Calculated properties

rhombohedral AlPd2Fe2 (R-3m, #166) (on the lattice of Fe2Co2Al) was studied in r2SCAN+rVV10, where its density of states within about 0.2 eV of the Fermi level equals 0.589 states/eV per atom, its spin polarisation near the Fermi level equals -48.72 % and its largest spin moment on one atom equals 2.735 μB.